First-principles data

K$_{2}$ZrClI$_{3}$Br$_{2}$ (space group Cm) was studied in LDA (remark: doubtful), where its m$_{h}$* (harmonic average over directions) equals 1.117 mₑ.

CsKTe (space group P4/nmm) was studied in PBEsol, where its m$_{h}$* (harmonic average over directions) equals 1.275 mₑ, its Voigt–Reuss–Hill shear modulus equals 6.07 GPa, its Young's modulus E in the Hill approximation equals 15.82 GPa, its elastic stiffness c11 equals 22.13 GPa and its elastic stiffness c12 equals 6.02 GPa.

Within PBEsol, Mg$_{2}$TiSnO$_{6}$ (space group R3) is found to have a m$_{h}$* (harmonic average over directions) of 1.619 mₑ, a Voigt–Reuss–Hill shear modulus of 79.31 GPa, a Young's modulus E in the Hill approximation of 203.8 GPa, an elastic stiffness c11 of 296.3 GPa, an elastic stiffness c12 of 131.1 GPa and an elastic stiffness c13 of 86.35 GPa.

triclinic As2 O1 S1 Se1 (space group P1, No. 1) was studied in rVV10, where its m$_{h}$* (harmonic average over directions) equals 0.347 mₑ, its Voigt–Reuss–Hill shear modulus equals 11.16 GPa, its Young's modulus E in the Hill approximation equals 28.23 GPa, its maximum zone-centre phonon frequency ω$_{max}$ of the modelled cell equals 656.6 1/cm and its ν (Hill average) equals 0.266.

Zr$_{2}$PtS$_{3}$Se$_{3}$ (space group P3m1) was studied in PBEsol (remark: doubtful: the gap is so narrow that the bands may be inverted), where its m$_{h}$* (harmonic average over directions) equals 0.901 mₑ.

Within AM05, CaSc$_{2}$TiO$_{6}$ (space group R3) is found to have a m$_{h}$* (harmonic average over directions) of 1.975 mₑ.

scheelite LuNbO4 (space group I41/a) was studied in r2SCAN, where its m$_{h}$* (harmonic average over directions) equals 2.060 mₑ.

Within PBEsol, MgAg$_{2}$SiSe$_{4}$ (space group I-4) (remark: doubtful) is found to have a m$_{h}$* (harmonic average over directions) of 0.966 mₑ.

SnHfS2Se2 (space group C2) was studied in PBEsol (remark: doubtful), where its m$_{h}$* (harmonic average over directions) equals 1.185 mₑ.

Within r²SCAN+D3(BJ), Mg$_{5}$STe$_{4}$ (space group I-4m2) is found to have a m$_{h}$* (harmonic average over directions) of 0.534 mₑ.

Within r2SCAN, MgCd$_{3}$S$_{2}$Se$_{2}$ (space group R3m) is found to have a m$_{h}$* (harmonic average over directions) of 0.384 mₑ.

Within r²SCAN+rVV10, CdNiC$_{2}$O$_{6}$ (space group R-3) is found to have a m$_{h}$* (harmonic average over directions) of 1.799 mₑ and a largest atomic spin magnetic moment of 1.711 μ_B.

Be$_{3}$Cd$_{2}$Zn$_{2}$Te$_{7}$ (space group R3m) was studied in HLE16, where its m$_{h}$* (harmonic average over directions) equals 0.552 mₑ.

CsGeF$_{3}$ (space group R3c) was studied in MVS, where its m$_{h}$* (harmonic average over directions) equals 1.466 mₑ.

Within r2SCAN, RbKPdH$_{2}$ (space group I4mm) is found to have a m$_{h}$* (harmonic average over directions) of 1.431 mₑ.

Within rVV10, SnPt3S8 (space group P-3m1) (remark: doubtful: the gap is so narrow that the bands may be inverted) is found to have a m$_{h}$* (harmonic average over directions) of 1.328 mₑ.